Calculated properties

HSE06 + one-dimensional multiphonon theory run on monoclinic HfO2, nitrogen on the oxygen site, at the O site with 4 Hf neighbors (average distance 2.20 Å), spin moment 1 μB in the 0 charge state and 0 μB in the -1 charge state, with the 0 charge state in a metastable structure (remark: one charge is never the lowest (negative U); the host also self-traps holes; from an extrapolated curve; other routes probably dominate; depends on where the coupling is taken; such values missed their lab check badly, and real capture can be far faster) finished: hole trapping cross-section at 300 K, direct multiphonon mechanism, trap charge -1 before capture = 1.8e-15 cm², hole trapping cross-section at 150 K, direct multiphonon mechanism, trap charge -1 before capture = 3e-15 cm², hole trapping cross-section at 450 K, direct multiphonon mechanism, trap charge -1 before capture = 1.4e-15 cm², hole capture coefficient Cp at 300 K by direct multiphonon capture, initial charge state -1 = 1.2e-08 cm³/s, Ea of the hole-capture cross-section σp(T) around 300 K (initial charge state q = -1) = -0.02 eV
r²SCAN + one-dimensional multiphonon theory with HSE06 coupling run on hexagonal GaN, gallium-on-nitrogen antisite defect, M_tot = 2 μ_B at q = 0, M_tot = 1 μ_B at q = -1 (remark: from an extrapolated curve; other routes probably dominate; such values missed their lab check badly, and real capture can be far faster) finished: hole trapping cross-section at 300 K, direct multiphonon mechanism, trap charge -1 before capture = 1.3e-23 cm²
HSE06 + one-dimensional multiphonon theory run on beta-Si3N4, rhodium on the silicon site, N↑ − N↓ equivalent to 1 μB at q = -2 and 0 μB at q = -3, higher-lying local minimum at q = -2 (remark: one charge is never the lowest (negative U); the spin is unsure; a lower electronic state was found; the carrier changes its orbital on the way; one vibration describes it poorly; the repulsion is overstated; such values missed their lab check badly, and real capture can be far faster) finished: direct non-radiative multiphonon capture cross-section for electrons at 300 K, defect initially in charge state -2 = 4.4e-18 cm², direct non-radiative multiphonon capture cross-section for electrons at 150 K, defect initially in charge state -2 = 1.6e-19 cm², direct non-radiative multiphonon capture cross-section for electrons at 450 K, defect initially in charge state -2 = 1.9e-17 cm², electron capture coefficient Cn at 300 K by direct multiphonon capture, initial charge state -2 = 6.1e-11 cm³/s, Ea of the electron capture cross section around 300 K, defect initially in charge state -2 = 0.10 eV